- Al2 In2 N3 P1 (space group #8): r²SCAN lowest ω<sub>opt</sub>(Γ) (< 0 if imaginary) 90.72 cm-1
- N2 O2 S3 (space group #15), under 8 GPa pressure: HSE06+D3(BJ) lowest ω<sub>opt</sub>(Γ) (< 0 if imaginary) 65.79 cm-1
- In1 O2 Sc1 (space group #194): r²SCAN lowest ω<sub>opt</sub>(Γ) (< 0 if imaginary) -85.62 cm-1
- LaAgSi (space group I41md): GGA-PBEsol lowest ω<sub>opt</sub>(Γ) (< 0 if imaginary) 76.53 cm-1
- Al1 In2 N2 Sb1 (space group #156): r²SCAN lowest ω<sub>opt</sub>(Γ) (< 0 if imaginary) 15.74 cm-1
- Br2 H2 Pt1 (space group #65): r2SCAN+D3(BJ) lowest ω<sub>opt</sub>(Γ) (< 0 if imaginary) 97.71 cm-1
- ordered InGa<sub>0.5</sub>Al<sub>0.5</sub>O<sub>3</sub> (space group #187), (0001) in-plane biaxial strain of +2.4%: r²SCAN lowest ω<sub>opt</sub>(Γ) (< 0 if imaginary) 92.75 cm-1, lattice thermal conductivity (κ<sub>xx</sub> + κ<sub>yy</sub> + κ<sub>zz</sub>)/3 at 300 K 15.08 W/(m·K), lattice thermal conductivity perpendicular to the c axis at 300 K 15.12 W/(m·K), lattice thermal conductivity κ<sub>L</sub> along c at 300 K 14.99 W/(m·K), Tr(κ<sub>L</sub>)/3 at 300 K with zero isotopic mass variance 15.12 W/(m·K)
- Bi1 La1 Ni1 (space group #216), +3.6% shear, axes [001] and [110]: PET-OMat-S (machine-learned potential) lowest ω<sub>opt</sub>(Γ) (< 0 if imaginary) 105.5 cm-1
- ordered Mg<sub>0.25</sub>Cd<sub>0.5</sub>Zn<sub>0.25</sub>S (space group #160): HSE03 lowest ω<sub>opt</sub>(Γ) (< 0 if imaginary) 37.24 cm-1
- Cd1 S2 Sn1 (space group #12), constrained to the PbSnS<sub>2</sub> lattice: PET-OMat-S (machine-learned potential) lowest ω<sub>opt</sub>(Γ) (< 0 if imaginary) -97.96 cm-1
- Li3 P1 (space group #223): GGA-PBEsol lowest ω<sub>opt</sub>(Γ) (< 0 if imaginary) 214.3 cm-1, lattice thermal conductivity (κ<sub>xx</sub> + κ<sub>yy</sub> + κ<sub>zz</sub>)/3 at 300 K 5.769 W/(m·K), Tr(κ<sub>L</sub>)/3 at 300 K with zero isotopic mass variance 5.956 W/(m·K)
- ZnSiAs2 (space group R3m), +2% biaxial strain in the (11-20) plane: GGA-PBEsol lowest ω<sub>opt</sub>(Γ) (< 0 if imaginary) 63.06 cm-1
- TiRu3C (space group Pm-3m): GGA-PBEsol lowest ω<sub>opt</sub>(Γ) (< 0 if imaginary) 121.2 cm-1, electron-phonon coupling strength λ 0.220, mean free path of electrons at 300 K 12.29 nm
- delafossite CuAlO<sub>2</sub> (space group #166), (10-10) in-plane biaxial strain of +1.5%: r²SCAN lowest ω<sub>opt</sub>(Γ) (< 0 if imaginary) 156.9 cm-1, lattice thermal conductivity (κ<sub>xx</sub> + κ<sub>yy</sub> + κ<sub>zz</sub>)/3 at 300 K 54.99 W/(m·K), lattice thermal conductivity perpendicular to the c axis at 300 K 48.88 W/(m·K), lattice thermal conductivity κ<sub>L</sub> along c at 300 K 67.19 W/(m·K), Tr(κ<sub>L</sub>)/3 at 300 K with zero isotopic mass variance 55.71 W/(m·K) [experimental value: unstrained CuAlO2 (delafossite, R-3m): thermal conductivity = 3.5 W/(m K) (298 K), thermal conductivity = 3.5 W/(m K) (298 K, bulk material)]
- Nb1 W3 (space group #63): GGA-PBEsol lowest ω<sub>opt</sub>(Γ) (< 0 if imaginary) 145.1 cm-1, electron-phonon coupling strength λ 0.194, mean free path of electrons at 300 K 23.63 nm
- Ni4 Rh1 Ta1 (space group #216), (001) in-plane biaxial strain of -0.75%: SevenNet-0 (machine-learned potential) lowest ω<sub>opt</sub>(Γ) (< 0 if imaginary) -30.57 cm-1
- Al1 Ga2 P1 Sb2 (space group #119): HSE lowest ω<sub>opt</sub>(Γ) (< 0 if imaginary) 53.53 cm-1
- ordered Hf<sub>0.5</sub>Ti<sub>1.5</sub>GaN (space group #156): GGA-PBEsol lowest ω<sub>opt</sub>(Γ) (< 0 if imaginary) 81.37 cm-1, e-ph resistivity at 300 K (I ∥ ab) 21.73 μΩ-cm, phonon-limited electrical resistivity ρ<sub>c</sub> at 300 K 44.54 μΩ-cm, electron-phonon coupling strength λ 0.285, mean free path of electrons at 300 K 7.836 nm
- Ti2MoRu (space group Fm-3m): GGA-PBEsol lowest ω<sub>opt</sub>(Γ) (< 0 if imaginary) 183.3 cm-1
- ordered GaP<sub>0.25</sub>As<sub>0.5</sub>Sb<sub>0.25</sub> (space group #160): r²SCAN lowest ω<sub>opt</sub>(Γ) (< 0 if imaginary) 44.72 cm-1, lattice thermal conductivity (κ<sub>xx</sub> + κ<sub>yy</sub> + κ<sub>zz</sub>)/3 at 300 K 23.98 W/(m·K), lattice thermal conductivity perpendicular to the c axis at 300 K 26.77 W/(m·K), lattice thermal conductivity κ<sub>L</sub> along c at 300 K 18.40 W/(m·K), Tr(κ<sub>L</sub>)/3 at 300 K with zero isotopic mass variance 24.61 W/(m·K)
- Ag2Ga3 (space group P-3m1): MACE-MPA-0 (machine-learned potential) lowest ω<sub>opt</sub>(Γ) (< 0 if imaginary) 45.18 cm-1
- ilmenite-type SnTiO<sub>3</sub>: GGA-PBEsol lowest ω<sub>opt</sub>(Γ) (< 0 if imaginary) 82.66 cm-1
- CsSnGaF6 (space group P1), -3.6% uniaxial strain along [001], other dimensions held: r²SCAN (remark: doubtful) lowest ω<sub>opt</sub>(Γ) (< 0 if imaginary) 29.27 cm-1
- Au1 Ba1 O4 (space group #2): r²SCAN lowest ω<sub>opt</sub>(Γ) (< 0 if imaginary) 66.37 cm-1